Crystal; Symmetry; System; Functional; Result
AlIr4HfNaSi2; P4/mmm; (001) facet, sites: 2; the study of adsorption in the RPA (on RPBE's orbitals and structures); energy of on-top CO relative to the most favourable alternative site in the random-phase approximation 0.00 eV
zirconium diphosphide (ZrP2); I4/mcm; (110) facet, sites: 2; the study of adsorption in the RPA (on RPBE's orbitals and structures); energy of on-top CO relative to the most favourable alternative site in the random-phase approximation -0.32 eV
CaTaN2; R-3m; (10-14) surface, sites: 2; the study of adsorption in the RPA (on RPBE's orbitals and structures); energy of on-top CO relative to the most favourable alternative site in the random-phase approximation 0.29 eV
TiPt6Sn; R-3m; (0001) surface, sites: 2; the study of adsorption in the RPA (on RPBE's orbitals and structures); energy of on-top CO relative to the most favourable alternative site in the random-phase approximation -0.17 eV
SnInRh; Fmmm; (100) facet, sites: 2; the study of adsorption in the RPA (on RPBE's orbitals and structures); energy of on-top CO relative to the most favourable alternative site in the random-phase approximation -0.22 eV
Ga2MoTiGe2; F222; (311) facet, sites: 2; the study of adsorption in the RPA (on RPBE's orbitals and structures); energy of on-top CO relative to the most favourable alternative site in the random-phase approximation 0.17 eV
AgPtOs; R-3m; (0001) facet, sites: 2; the study of adsorption in the RPA (on RPBE's orbitals and structures); energy of on-top CO relative to the most favourable alternative site in the random-phase approximation -0.21 eV
Rh2TiIn; C2/m; (001) surface, sites: 2; the study of adsorption in the RPA (on RPBE's orbitals and structures); energy of on-top CO relative to the most favourable alternative site in the random-phase approximation -0.06 eV
La2Pt6Si; P-3m1; (0001) surface; the study of adsorption in the RPA (on RPBE's orbitals and structures); energy of on-top CO relative to the most favourable alternative site in the random-phase approximation -0.57 eV
MnP-type nickel germanide; -; (011) facet, sites: 2; the study of adsorption in the RPA (on RPBE's orbitals and structures); energy of on-top CO relative to the most favourable alternative site in the random-phase approximation -0.34 eV
AlGa2Ni3; Cmmm; (010) facet, sites: 2; the study of adsorption in the RPA (on RPBE's orbitals and structures); energy of on-top CO relative to the most favourable alternative site in the random-phase approximation -0.23 eV
PtPd2Zr; Cmcm; (001) facet, sites: 2; the study of adsorption in the RPA (on RPBE's orbitals and structures); energy of on-top CO relative to the most favourable alternative site in the random-phase approximation -0.16 eV
Ga2ZnNb; I4/mmm; (101) facet, sites: 2; the study of adsorption in the RPA (on RPBE's orbitals and structures); energy of on-top CO relative to the most favourable alternative site in the random-phase approximation -0.19 eV
AgPt3; R-3m; (0001) facet, sites: 2; the study of adsorption in the RPA (on RPBE's orbitals and structures); energy of on-top CO relative to the most favourable alternative site in the random-phase approximation -0.20 eV
PtRu; P4/mmm; (001) facet; the study of adsorption in the RPA (on RPBE's orbitals and structures); "energy of on-top CO relative to the most favourable alternative site in the random-phase approximation 0.11 eV; E(top) − E(best other site) for H in the RPA 0.25 eV"
PdRh2Mg5; Immm; (001) facet, sites: 2; the study of adsorption in the RPA (on RPBE's orbitals and structures); energy of on-top CO relative to the most favourable alternative site in the random-phase approximation 0.09 eV
Ir3YB; Pm-3m; (111) facet; the study of adsorption in the RPA (on RPBE's orbitals and structures); energy of on-top CO relative to the most favourable alternative site in the random-phase approximation 0.02 eV
W2Zr2C3; C2/m; (31-1) facet, sites: 2; the study of adsorption in the RPA (on RPBE's orbitals and structures); energy of on-top CO relative to the most favourable alternative site in the random-phase approximation 0.09 eV
Ni2GaAl; Fm-3m; (110) surface, sites: 2; the study of adsorption in the RPA (on RPBE's orbitals and structures); energy of on-top CO relative to the most favourable alternative site in the random-phase approximation -0.35 eV
Pd3PtSb4; P2/m; (110) surface, sites: 2; the study of adsorption in the RPA (on RPBE's orbitals and structures); energy of on-top CO relative to the most favourable alternative site in the random-phase approximation -0.01 eV